Computed values

monoclinic HfO2 (P21/c, no. 14), substitutional zirconium on the hafnium site next to substitutional lanthanum on the hafnium site (Zr_Hf–La_Hf), charge +2, spin 3/2, about C1 symmetry, nucleus: La with 7 O at 2.34 to 2.42 Å, part of the defect, 4.31 Å from the atom with the most spin; DD-PBE0 on HSE06 geometries (remark: the isotropic part lacks core polarization); A_iso(¹³⁹La): 67.1 MHz; ¹³⁹La dipolar hyperfine term A_dip (A∥ = A_iso + 2A_dip): -10.2 MHz